First-principles data

When Ba3UO6 [P21/c] is calculated with r²SCAN, the average Bader volume of Ba is 24.7 Å^3, the average Bader volume of U is 14.2 Å^3 and the average Bader volume of O is 16.2 Å^3.

When Y2Ru [I4/mmm] is calculated with r²SCAN+rVV10, the average Bader volume of Y is 21.2 Å^3 and the average Bader volume of Ru is 32.4 Å^3.

We ran r²SCAN on Fe<sub>9</sub>Ti<sub>2</sub>Sc [#166] and found that its average Bader volume of Sc is 10.9 Å^3, its average Bader volume of Ti is 11.2 Å^3 and its average Bader volume of Fe is 14.3 Å^3.

When C<sub>2</sub>H<sub>18</sub>F<sub>6</sub>N<sub>8</sub>O<sub>2</sub>Si [#2] is calculated with r²SCAN+rVV10, the average Bader volume of Si is 2.3 Å^3, the average Bader volume of C is 4.0 Å^3, the average Bader volume of O is 19.4 Å^3, the average Bader volume of N is 14.8 Å^3, the average Bader volume of H is 2.6 Å^3 and the average Bader volume of F is 14.3 Å^3.

When C<sub>38</sub>H<sub>30</sub>N<sub>2</sub>O<sub>2</sub> [#2] is calculated with r²SCAN+rVV10, the average Bader volume of C is 10.7 Å^3, the average Bader volume of H is 6.2 Å^3, the average Bader volume of O is 14.6 Å^3 and the average Bader volume of N is 13.0 Å^3.

We ran r²SCAN+U on UFeBa<sub>2</sub>O<sub>6</sub> [#225] and found that its average Bader volume of Ba is 22.4 Å^3, its average Bader volume of Fe is 7.7 Å^3, its average Bader volume of U is 14.6 Å^3 and its average Bader volume of O is 13.4 Å^3.

When AlPtLa<sub>2</sub> [#38] is calculated with r²SCAN, the average Bader volume of La is 25.9 Å^3, the average Bader volume of Pt is 35.4 Å^3 and the average Bader volume of Al is 21.6 Å^3.

When Au<sub>3</sub>Hf<sub>2</sub> [#139] is calculated with r²SCAN, the average Bader volume of Hf is 13.7 Å^3 and the average Bader volume of Au is 22.3 Å^3.

We ran r²SCAN+U on PbCo(SeO4)2 [C2/m] and found that its average Bader volume of Pb is 22.2 Å^3, its average Bader volume of Co is 9.2 Å^3, its average Bader volume of Se is 8.4 Å^3 and its average Bader volume of O is 15.3 Å^3.

We ran r²SCAN+rVV10 on RbScIn2Br6 [R-3] and found that its average Bader volume of Rb is 29.2 Å^3, its average Bader volume of Sc is 10.2 Å^3, its average Bader volume of In is 36.1 Å^3 and its average Bader volume of Br is 38.9 Å^3.

We ran r²SCAN+rVV10 on C<sub>18</sub>H<sub>16</sub>N<sub>4</sub>Pt [#15] and found that its average Bader volume of N is 17.9 Å^3, its average Bader volume of H is 6.3 Å^3, its average Bader volume of Pt is 16.5 Å^3 and its average Bader volume of C is 10.0 Å^3.

We ran r²SCAN on Pd<sub>2</sub>MgSb [#194] and found that its average Bader volume of Mg is 6.1 Å^3, its average Bader volume of Pd is 20.6 Å^3 and its average Bader volume of Sb is 24.5 Å^3.

We ran r²SCAN+rVV10 on PbK<sub>2</sub>I<sub>4</sub> [#65] and found that its average Bader volume of K is 22.6 Å^3, its average Bader volume of Pb is 27.4 Å^3 and its average Bader volume of I is 56.9 Å^3.

We ran r²SCAN on Nb<sub>14</sub>TaSb [#123] and found that its average Bader volume of Ta is 19.0 Å^3, its average Bader volume of Nb is 17.8 Å^3 and its average Bader volume of Sb is 24.4 Å^3.

We ran r²SCAN+rVV10 on Sr<sub>2</sub>GeSe<sub>4</sub> [#11] and found that its average Bader volume of Sr is 19.8 Å^3, its average Bader volume of Ge is 14.6 Å^3 and its average Bader volume of Se is 35.6 Å^3.

When Ti<sub>7</sub>SiN<sub>8</sub> [#225] is calculated with r²SCAN, the average Bader volume of Ti is 7.9 Å^3, the average Bader volume of Si is 3.2 Å^3 and the average Bader volume of N is 11.3 Å^3.

When CaAu2Zn4 [P42/mnm] is calculated with r²SCAN, the average Bader volume of Ca is 13.7 Å^3, the average Bader volume of Au is 26.2 Å^3 and the average Bader volume of Zn is 14.6 Å^3.

When SnTlCsSe<sub>3</sub> [#12] is calculated with r²SCAN+rVV10, the average Bader volume of Cs is 38.9 Å^3, the average Bader volume of Tl is 33.6 Å^3, the average Bader volume of Sn is 20.8 Å^3 and the average Bader volume of Se is 39.0 Å^3.

We ran r²SCAN on FeLaSi<sub>2</sub> [#2] and found that its average Bader volume of La is 21.1 Å^3, its average Bader volume of Fe is 14.1 Å^3 and its average Bader volume of Si is 19.4 Å^3.

We ran r²SCAN+rVV10 on AlNaFr<sub>2</sub>As<sub>2</sub> [#72] and found that its average Bader volume of Fr is 42.8 Å^3, its average Bader volume of Na is 9.8 Å^3, its average Bader volume of Al is 8.3 Å^3 and its average Bader volume of As is 43.1 Å^3.

We ran r²SCAN on SnAlAu [#12] and found that its average Bader volume of Au is 30.0 Å^3, its average Bader volume of Al is 8.4 Å^3 and its average Bader volume of Sn is 23.5 Å^3.

We ran r²SCAN on GaSrSi [#47] and found that its average Bader volume of Sr is 20.1 Å^3, its average Bader volume of Ga is 24.8 Å^3 and its average Bader volume of Si is 26.8 Å^3.

When C13H8BrClFNO [P-1, No. 2] is calculated with r²SCAN+rVV10, the average Bader volume of F is 16.0 Å^3.

When CrCa<sub>2</sub>N<sub>2</sub> [#12] is calculated with r²SCAN, the average Bader volume of Ca is 13.3 Å^3, the average Bader volume of Cr is 17.9 Å^3 and the average Bader volume of N is 16.6 Å^3.

When Nb3Ir4Zn [P4/mmm] is calculated with r²SCAN, the average Bader volume of Nb is 12.5 Å^3, the average Bader volume of Ir is 18.8 Å^3 and the average Bader volume of Zn is 10.0 Å^3.

We ran r²SCAN on RaGdCuS3 [Cmcm] and found that its average Bader volume of Ra is 29.8 Å^3, its average Bader volume of Gd is 16.3 Å^3, its average Bader volume of Cu is 13.7 Å^3 and its average Bader volume of S is 28.8 Å^3.

We ran r²SCAN+rVV10 on C<sub>26</sub>H<sub>20</sub>N<sub>2</sub>O<sub>2</sub>S<sub>4</sub> [#2] and found that its average Bader volume of C is 9.6 Å^3, its average Bader volume of H is 6.8 Å^3, its average Bader volume of O is 18.8 Å^3, its average Bader volume of N is 10.5 Å^3 and its average Bader volume of S is 27.6 Å^3.

When WCrLaO<sub>6</sub> [#163] is calculated with r²SCAN+U, the average Bader volume of La is 19.1 Å^3, the average Bader volume of Cr is 7.7 Å^3, the average Bader volume of W is 8.5 Å^3 and the average Bader volume of O is 14.0 Å^3.

We ran r²SCAN on WNi9Al2 [P4/mmm] and found that its average Bader volume of W is 13.1 Å^3, its average Bader volume of Ni is 12.3 Å^3 and its average Bader volume of Al is 5.2 Å^3.

When Ti5Zn2Sn [I4/mmm] is calculated with r²SCAN, the average Bader volume of Ti is 13.6 Å^3, the average Bader volume of Zn is 19.1 Å^3 and the average Bader volume of Sn is 27.9 Å^3.

We ran r²SCAN on the Zr-Mo-Ag compound Zr6MoAg [I4/mmm] and found that its average Bader volume of Zr is 20.4 Å^3, its average Bader volume of Mo is 24.7 Å^3 and its average Bader volume of Ag is 22.4 Å^3.

We ran r²SCAN+rVV10 on C<sub>26</sub>H<sub>26</sub>F<sub>6</sub>N<sub>8</sub>O<sub>6</sub>Si [#2] and found that its average Bader volume of Si is 2.3 Å^3, its average Bader volume of C is 9.8 Å^3, its average Bader volume of O is 17.1 Å^3, its average Bader volume of N is 12.2 Å^3, its average Bader volume of H is 4.9 Å^3 and its average Bader volume of F is 14.4 Å^3.